{"formula": "a-InGaZnO4 (cooling rate 270 K/ps)", "case": "O atom (bonded to 2 Ga and 1 Zn at 1.88 to 2.00 Å), defect-free, melt-quenched sample 7", "xc": "LAK on r2SCAN geometries", "remark": "such values missed their lab check; a learned potential made the glass", "C_Q(¹⁷O) [MHz]": 4.50}